With PBEsol, we obtain for the TaNbAsP (1 0 0) surface in Imm2 (8.4 Å thin film) a density of states N(E) averaged over approximately E_F ± 0.2 eV of 0.606 states/eV per atom.
With LDA, we obtain for a two-dimensional crystal of hafnium tantalum selenide (Hf3TaSe8) in C2/m (1-layer slab) a density of states N(E) averaged over approximately E_F ± 0.2 eV of 0.304 states/eV per atom.
Calculations on the Ni2GeSi (0 1 0) surface in Pmn21 (10.5 Å thin film) with PBE yield a density of states N(E) averaged over approximately E_F ± 0.2 eV of 0.427 states/eV per atom.
Experimentally, Fe (Im-3m) has an ordered moment of 2.175 μB (α, for Fe, 300 K, spin moment). With PBE, we obtain for bcc Fe in Im-3m a density of states N(E) averaged over approximately E_F ± 0.2 eV of 0.968 states/eV per atom, a ⟨v_F⟩ of 3.954 10⁵ m/s, a degree of spin polarisation around E_F of 45.98 % and a max. atomic spin moment m_s of 2.191 Bohr magnetons.
Calculations on hafnium zirconium titanium nitride (HfZrTiN3) in Imm2 with PBE yield a density of states N(E) averaged over approximately E_F ± 0.2 eV of 0.397 states/eV per atom.
With vdW-DF-C09, we obtain for Pt2GeSi in Pmma a density of states N(E) averaged over approximately E_F ± 0.2 eV of 0.168 states/eV per atom.
Calculations on the fcc Rh (1 1 0) surface (6.7 Å thin film) with LDA yield a density of states N(E) averaged over approximately E_F ± 0.2 eV of 1.829 states/eV per atom.
With PW91, we obtain for the Ru2PAs (0 1 0) surface in Pmn21 (5.6 Å thin film) a density of states N(E) averaged over approximately E_F ± 0.2 eV of 1.114 states/eV per atom.
Calculations on the (1 0 0) surface of tantalum vanadium nitride (TaVN2) in Imm2 (5.7 Å thin film) with PBEsol yield a density of states N(E) averaged over approximately E_F ± 0.2 eV of 0.783 states/eV per atom.
Calculations on the (100) surface of YTiGe in P4/nmm (4.0 Å film) with r2SCAN yield a density of states N(E) averaged over approximately E_F ± 0.2 eV of 1.676 states/eV per atom.
Experiment gives MnSi (P213) an ordered moment of 0.4 μB (B20, for Mn, approximate, helical ordered state). Calculations on B20 MnSi in P213 with BLYP yield a density of states N(E) averaged over approximately E_F ± 0.2 eV of 0.632 states/eV per atom, a degree of spin polarisation around E_F of -45.22 % and a max. atomic spin moment m_s of 0.998 Bohr magnetons.
With PBEsol, we obtain for a slab cut parallel to the (110) plane of intermetallic RuTi (thickness ≈ 9 Å, Nb substituted for the outermost Ti) a density of states N(E) averaged over approximately E_F ± 0.2 eV of 0.618 states/eV per atom.
Calculations on the intermetallic CoGa3 (1 0 0) surface in P42/mnm (6.3 Å thin film) with PBE yield a density of states N(E) averaged over approximately E_F ± 0.2 eV of 0.786 states/eV per atom.
With PBEsol, we obtain for the W2MoGe2Si4 (0 1 0) surface in C2/m (9.1 Å thin film) a density of states N(E) averaged over approximately E_F ± 0.2 eV of 0.537 states/eV per atom.
Calculations on the (010) surface of Zr3TiN2 in Amm2 (15.4 Å film) with r2SCAN yield a density of states N(E) averaged over approximately E_F ± 0.2 eV of 0.699 states/eV per atom.
Calculations on a two-dimensional crystal of 1T-TaS2 (2-layer-thick film) with r2SCAN+D3(BJ) yield a density of states N(E) averaged over approximately E_F ± 0.2 eV of 0.518 states/eV per atom.